r2SCAN run on Co4MnSe8 [F-43m], at 300 K finished: 50% thermal conductivity accumulation frequency at 100 nm grain size = 53 1/cm, 90% thermal conductivity accumulation frequency at 100 nm grain size = 118 1/cm
r2SCAN run on Ba2Zn2AsPO [Cm], at 300 K finished: 50% thermal conductivity accumulation frequency at 100 nm grain size = 51 1/cm, 90% thermal conductivity accumulation frequency at 100 nm grain size = 111 1/cm